We ran rev-vdW-DF2//r2SCAN+rVV10 on the reaction [C2H3O2]* + Ru(tmm)(CO)3 → [C2H3O2]Ru(tmm)(CO)2* + CO (Ru(tmm)(CO)3 = tricarbonyl(trimethylenemethane)ruthenium) at a full inhibitor layer of acetic acid (bound by AcOH + OH* → C2H3O2* + H2O; 4.5 per nm²) on hydroxylated monoclinic ZrO2(-111), with 4.5 bridging OH per nm² (1.33 nm² cell) (remark: not checked against measurements) and found that its energy of the transition state with respect to the separated reactants is 1.53 eV, its E<sub>a</sub> from the adsorbed state is 2.12 eV, its reaction energy from the separated reactants to the adsorbed products is 1.24 eV and its reaction energy between isolated reactants and isolated products is 1.59 eV.

We ran r2SCAN+rVV10 on the reaction HCl(g) → HCl(surface, split or whole) on initially bare β-Si3N4(10-10), after adsorbing 3.0 HCl per nm² (1.32 nm² cell) (remark: not checked against measurements; a rebuilt layer, which a real surface needn't reach) and found that its average ΔE of reaction over the coverage range from zero to the present coverage is -4.28 eV and its average ΔE of reaction over the coverage range from 2.3 per nm² to the present coverage is -3.91 eV.

We ran HSE06 on r2SCAN+rVV10 geometries on layered hexagonal (held flat) Al0.67Sc0.33N with B on 8.33% of the cation sites (stress-free, one quasi-random Al28Sc16B4N48 cell) (remark: not checked against measurements) and found that its VBO vs. wurtzite phase, anion-site alignment is 0.73 eV and its conduction band minimum relative to that of the wurtzite phase, anion-aligned is -0.19 eV.

We ran hybrid DFT (HSE06) on a regular Si-O bond near the interface of orthorhombic Hf0.5Zr0.5O2(100) on amorphous SiO2 (0.6 Å into the amorphous SiO2 from interface 1, total charge 0, reaction: Si-O + H2 → Si-H + H-O) (remark: one path at one site in one model; may include a change elsewhere in the stack; not checked against measurements) and found that its forward barrier height is 2.73 eV, its backward barrier is 0.67 eV and its E<sub>FS</sub> − E<sub>IS</sub> is 2.07 eV.

We ran HSE06 on r2SCAN geometries on an In atom (neighbours O at 2.13, 2.17, 2.20 and 2.32 Å; nearest metal Zn at 2.97 Å; 2.26 Å from the defect) with the most spin in its sphere at an O vacancy (charge +1; the missing O was bonded to 2 In, 1 Ga and 1 Zn; nearest metals Zn at 2.2 Å, In at 2.3 Å, In at 2.3 Å, Ga at 2.5 Å and Zn at 3.3 Å) in amorphous form of InGaZnO<sub>4</sub> (remark: a learned potential made the glass; the structure isn't a minimum in HSE06; it may ionize in a larger cell; this form is never the stable one in HSE06) and found that its local s spin magnetization inside the PAW sphere is 0.179 electrons, its on-site p spin magnetisation within the PAW radius is 0.076 electrons and its on-site d spin population (PAW sphere) is 0.003 electrons.

When WF6 adsorbed on Co(0001) (clean surface) (surface cell area 0.84 nm², p = 10 Pa) is calculated with transition-state theory on rev-vdW-DF2//r2SCAN+rVV10 (remark: this method missed its lab check on desorption), the log10 θ<sub>mol</sub>,eq (fractional, non-reactive) at 250 °C is -11.9.

When a surface Ti atom (bonded to 2 H and 8 Si, and to C of the adsorbate; level with the adsorbate-free surface's top heavy atom) beside reacted Sn(NMe2)4 (split into C2H6NSn (on Si and Ti), 2 × C2H6N (on Ti) and C2H6N (on Si)) on clean C54-TiSi<sub>2</sub>(001) (adsorbed at an areal density of 0.64/nm²) is calculated with r2SCAN on r2SCAN+rVV10 geometries (remark: the thin slab distorts; the surface is metastable, as it has a lower form; other products may be lower), the Bader atomic charge q(Ti) in the electronic ground state is 1.25 e and the Bader charge of Ti with the core hole (hole charge included) is 0.85 e.

We ran r2SCAN+rVV10 on pseudomorphic Mo on bare θ-TaN(0001), ending in Ta (remark: this method missed its lab check on wetting; the slab's magnetism may be an artefact) and found that its layer 1 addition energy per atom, relative to the equilibrium bulk metal (negative: wets) is 0.20 eV, its layer 2 addition energy per atom, relative to the equilibrium bulk metal is 0.16 eV, its layer 3 addition energy per atom, relative to the equilibrium bulk metal is 0.34 eV, its first-monolayer wetting energy per unit area relative to the bulk metal (negative = wetting) is 0.43 J m-2 and its energy released per atom on forming the first monolayer from free gas-phase atoms (positive if exothermic) is 5.79 eV.